Computed values

tetragonal double perovskite strontium zinc tungstate(112) surface, top layer 2 O, then O, from the bulk band edges by DFT (r2SCAN) => ionization potential (IP) 6.56 eV
Sr3WO6 in P21/c, (010) surface, ending in O over O and SrO, from the bulk band edges by DFT (r2SCAN) => ionization potential (IP) 6.05 eV
AgAsS in Pnma, (010) surface, ending in AgAsS over AgAsS, from the bulk band edges by hybrid DFT (HSE06) => ionization potential (IP) 5.29 eV
BaCoOS(130) surface in Cmcm, no. 63, top layer Co, then Ba, from the bulk band edges by hybrid DFT (HSE06) => ionization potential (IP) 4.61 eV
As2O11Te3(010) surface in P-1, no. 2, top layer O, then Te, a half layer of O and As, from the bulk band edges by hybrid DFT (HSE06) => ionization potential (IP) 7.22 eV
CaF6SrV(10-12) surface in P-31c, no. 163, top layer 2 F, then F, from the bulk band edges by hybrid DFT (HSE06) => ionization potential (IP) 4.51 eV
BaCu2Te2 in Pnma, (100) surface, ending in Ba over Te, from the bulk band edges by hybrid DFT (HSE06) => ionization potential (IP) 3.84 eV
C7H3NO4Pb(100) surface in P21/c, no. 14, top layer a half layer of H, then H, from the bulk band edges by r2SCAN+rVV10 => ionization potential (IP) 5.45 eV
F8O2SbTc(001) surface in P21/c, no. 14, top layer a half layer of F, then a half layer of F, O, F and TcF2, from the bulk band edges by r2SCAN+rVV10 => ionization potential (IP) 10.42 eV
Bi2O5Sr2(001) surface in P21/m, no. 11, top layer Bi, then 2 O, from the bulk band edges by hybrid DFT (HSE06) => ionization potential (IP) 5.23 eV
F2KNO(001) surface in Pnma, no. 62, top layer O, then N, 2 F, K and O, from the bulk band edges by DFT (r2SCAN) => ionization potential (IP) 7.05 eV
F8GeZn3(010) surface in Cm, no. 8, top layer F8GeZn3, then F8GeZn3, from the bulk band edges by hybrid DFT (HSE06) => ionization potential (IP) 7.88 eV